DFT results

amorphous indium zinc oxide with an atomic In:Zn ratio of 1:2, O atom (bonded to 1 In and 3 Zn; 2.99 Å from the defect) at interstitial H (charge -1; as H on metal; nearest metals Zn at 1.6 Å, In at 1.8 Å, Zn at 2.3 Å, Zn at 3.3 Å and In at 3.4 Å) by r2SCAN (remark: such values missed their lab check; a learned potential made the glass; usually not the lowest form at this charge) => ¹⁷O QCC (C_Q) 2.94 MHz, electric field gradient asymmetry parameter 0.86